Calculated properties

formula & symmetry & theory & formation energy per atom [eV atom⁻¹] \\
\hline
monoclinic LiAuF₄ (lithium tetrafluoroaurate) & P2₁/c & r2SCAN+rVV10 & -1.90 \\
La2Ga2I & P-6m2 & r²SCAN & -1.09 \\
InGa2N3 & Cmc21 & HSE & -0.34 \\
trigonal Ba₄PtGa₂ & P-3m1 & r²SCAN & -0.58 \\
monoclinic LiSrGaN₂ & P2₁/c & r2SCAN+rVV10 & -0.80 \\
wolframite-type ScNbO4 & P2/c & r²SCAN & -3.36 \\
tetragonal BiGeTe & P4/nmm & r²SCAN & 0.09 \\
tetragonal TlPbSe₂ & P4/mmm & GGA-PBEsol & -0.38 \\
trigonal Ba₂Th₃Pd₅P₅ & P3m1 & r²SCAN & -1.29 \\
BaBiS2F & P21/m & r2SCAN+rVV10 & -2.01 \\
trigonal Zr₂PTe₂ & P-3m1 & r2SCAN+rVV10 & -1.28 \\
tetragonal Zr₂TcAl & P4/mmm & r²SCAN & -0.51 \\
SbSe2 & P-3m1 & GGA-PBEsol & -0.16 \\
orthorhombic AgAlGe & Ama2 & GGA-PBEsol & 0.13 \\
hexagonal Sr₃Ti₃O₆(BO₃)₂ & P-62m & r²SCAN & -3.20 \\
tetragonal BaPd₂P₂ & I4/mmm & GGA-PBEsol & -0.81 \\